Task: estimate the PBEsol on HSE06 geometries result for V_Si in 4H-silicon carbide (4H polytype, charge -2, spin 1, on the quasi-cubic site of Si, about Cs symmetry, nucleus: C with 3 Si at 1.82 Å, 3.37 Å from the atom with the most spin, mean of 2 alike) (remark: not fully relaxed).
Answer: isotropic ¹³C hyperfine coupling constant 34.6 MHz, ¹³C anisotropic hyperfine parameter b (A∥ = a + 2b) 19.4 MHz and N↑ − N↓ in the atom's Voronoi cell 0.452 electrons